First-principles data

Task: estimate the DFT (r2SCAN) result for a dilute substitutional F impurity at the P site (FP) in molybdenum phosphide (space group #187) (remark: with a chemical potential of -1.42 eV for the replaced atom).
Answer: impurity solution energy relative to its pure element -0.45 eV